Simulation summary

4H-SiC [P63mc], C on Si's site next to Mg on Si's site, 4H polytype, charge -1, spin 1/2, on the quasi-cubic site of Si and the quasi-cubic site of Si, about C1 symmetry | DD-PBE0 on HSE06 geometries | spin population summed over all C atoms 0.90 electrons | spin population summed over all Mg atoms 0.06 electrons | spin population summed over all Si atoms 0.04 electrons